Q: What does vdW-DF-cx give for tetragonal Ga4BiSb3 (space group I4mm) (remark: doubtful: it includes the strain energy of another functional's geometry)?
A: The ΔEf is 0.05 eV per atom.

Q: What does r2SCAN+SOC give for tetragonal Ag2ZnCl4 (space group I-4)?
A: The ΔEf is -0.93 eV per atom.

Task: estimate the mBEEF result for ScZnGaAl (space group Pmmm).
Answer: ΔEf -0.48 eV per atom

Task: estimate the MACE-MPA-0 (machine-learned potential) result for Mn2SnSe4 (space group Cmmm).
Answer: ΔEf -0.41 eV per atom

Q: What does OFR2 give for α-zirconium monosilicide?
A: The ΔEf is -0.94 eV per atom.
As measured, it has a formation enthalpy of -37 kcal/mol (FeB type, 298 K).

Task: estimate the DFT-r2SCAN result for AuCuAl2O4 (space group P-6m2).
Answer: ΔEf -2.18 eV per atom

Task: estimate the rVV10 result for Mo2RhS2Se4 (space group P3m1).
Answer: ΔEf -0.43 eV per atom

Task: estimate the MACE-MPA-0 (machine-learned potential) result for Ba3CaIr2Ag2N2 (space group Fmmm).
Answer: ΔEf -0.40 eV per atom

Task: estimate the DFT (LDA) result for Mg2CdZnS4 (space group P-4m2).
Answer: ΔEf -1.10 eV per atom

Task: estimate the SevenNet-l3i5 (machine-learned potential) result for NaLiZnTe2 (space group P3m1).
Answer: ΔEf -0.79 eV per atom

Q: What does DFT-PBEsol give for cubic Mo6SnPt (space group Pm-3)?
A: The ΔEf is -0.07 eV per atom.

Task: estimate the DFT-HSE06 result for orthorhombic HfWTi2C4 (space group Pmmm).
Answer: ΔEf -0.76 eV per atom

Q: What does DFT-r2SCAN give for rhombohedral KAgF2 (space group R-3m)?
A: The ΔEf is -1.99 eV per atom.

Q: What does LAK give for hexagonal Mg4Rh2SnGe (space group P-6m2) (remark: doubtful: it includes the strain energy of another functional's geometry)?
A: The ΔEf is -0.41 eV per atom.

Q: What does SG4 give for trigonal Mg2HgZn5Te8 (space group P3m1)?
A: The ΔEf is -0.40 eV per atom.

Task: estimate the SOGGA result for tetragonal Ti3Zn2Ge (space group P4/mmm).
Answer: ΔEf -0.32 eV per atom